Calculated properties

- Zn3S2Se [P63mc], neutral Zn interstitial, 48-atom cell: r²SCAN largest shift of a host atom 0.312 Å
- triclinic strontium indium phosphide Sr₈In₂P [P1̄], neutral vacancy on the strontium sublattice (V(Sr)) (7-fold site), 33-atom cell: r²SCAN largest shift of a host atom 0.279 Å
- monoclinic As5 Ga5 In1 Sb1 [Pm], neutral arsenic self-interstitial (Asᵢ), 24-atom cell: r²SCAN largest shift of a host atom 1.371 Å
- rutile hafnia, neutral oxygen self-interstitial (Oᵢ), 24-atom cell: r²SCAN largest shift of a host atom 0.619 Å
- rhombohedral indium gallium phosphide InGa₅P₆ [R3], neutral phosphorus self-interstitial (Pᵢ), 24-atom cell: r²SCAN largest shift of a host atom 1.393 Å
- orthorhombic palladium silicide Pd₅Si [Cmcm], neutral oxygen interstitial (Oᵢ), 36-atom cell: r²SCAN largest shift of a host atom 0.200 Å
- monoclinic Sb5 Sc6 Se1 [C2/m], neutral oxygen interstitial (Oᵢ), 36-atom cell: r²SCAN largest shift of a host atom 0.424 Å
- hexagonal PdIn intermetallic [P6/mmm], neutral helium interstitial (Heᵢ), 36-atom cell: r²SCAN largest shift of a host atom 0.255 Å